DFT results

Formula & Theory & Remark & log10 of the desorption rate constant in s⁻¹ at 200 °C & log10 of the desorption rate constant in s⁻¹ at 300 °C & log10 of the desorption rate constant in s⁻¹ at 400 °C \\
\hline
atomic Cl adsorbed on Sc/Si-terminated ScSi(010) (axes c < a < b) & detailed balance with unit sticking on optB88-vdW//rev-vdW-DF2 & the same calculation in rev-vdW-DF2 missed its lab check on binding energies; the program warned about an electronic state & -37.3 & -28.3 & -22.0 \\